Calculated properties

Pt₂W (No. 71) was studied in r2SCAN, with independent particles, where its film extinction coefficient at 365 nm equals 4.05 and its optical constant n of the film at a wavelength of 365 nm equals 3.45.

Within r2SCAN, the (0001) surface of AgNbO3 (R-3) is found to have an IP of 5.5 eV.